DFT results

Mg3Ni2PdGa3 (P-6) / r2SCAN+rVV10 (remark: doubtful: it includes the strain energy of another functional's geometry) / energy relative to the composition-weighted average of MgPdGa and MgNiGa in their P-62m forms -9.469 meV/atom